r2SCAN gives Fe3Ni4As4 in P4mm, No. 99 a ΔHf of -0.14 eV atom⁻¹.
r2SCAN gives Li4Ti3O8 in C2, No. 5 a ΔHf of -2.94 eV atom⁻¹.
PBE gives Nb3Co4Sb4 in P-43m, No. 215 a ΔHf of -0.27 eV atom⁻¹.
PBE gives SmThAs2S2 in P4mm a ΔHf of -1.60 eV atom⁻¹.
r2SCAN gives VRe4B3 in I4/mcm, No. 140 a ΔHf of -0.30 eV atom⁻¹.
r2SCAN predicts that Lu2CdTiO6 in R3, No. 146 has a ΔHf of -3.17 eV atom⁻¹.
r2SCAN predicts that Sr3Fe2TiO9 in P4/mmm, No. 123 has a ΔHf of -2.67 eV atom⁻¹.
HSEsol predicts that CaCd2As2 in P-3m1, No. 164 has a ΔHf of -0.70 eV atom⁻¹.
r2SCAN gives Zr4CoAl2 in Cmmm, No. 65 a ΔHf of -0.33 eV atom⁻¹.
r2SCAN gives CaReF6 in R-3, No. 148 a ΔHf of -3.06 eV atom⁻¹.
PBE gives LiBe2AlS4 in Pmn2_1, No. 31 a ΔHf of -1.14 eV atom⁻¹.
r2SCAN predicts that WReB in Fmmm has a ΔHf of -0.24 eV atom⁻¹.
r2SCAN predicts that La2Ni14Si3 in R32 has a ΔHf of -0.39 eV atom⁻¹.
r2SCAN+rVV10 gives Ca3B2O4F4 in C2, No. 5 a ΔHf of -3.54 eV atom⁻¹.
r2SCAN predicts that Y6Al2As7 in R-3, No. 148 has a ΔHf of -1.45 eV atom⁻¹.
r2SCAN+rVV10 predicts that CsRbLu2O4 in P-6m2, No. 187 has a ΔHf of -2.98 eV atom⁻¹.